[DFT-r2SCAN] CuAu-ordered Ga0.5Al0.5As (P-4m2, no. 115), (001) surface, outermost layer half a layer of Ga, subsurface As, from the bulk band edges: E_vac − E_CBM = 3.64 eV
[DFT-r2SCAN] Ba2Nb2O7 (Cmc21), (130) surface, ending in O over O and Ba, from the bulk band edges: E_vac − E_CBM = 2.54 eV
[DFT-HSE06] ordered Hg0.25Cd0.75Se (P-43m, no. 215), (110) surface, outermost layer HgCdSe2, subsurface Cd2Se2, from the bulk band edges: E_vac − E_CBM = 5.14 eV
[DFT-HSE06] M'-GdTaO4, (11-1) surface, outermost layer O, subsurface 2 O, from the bulk band edges: E_vac − E_CBM = 2.49 eV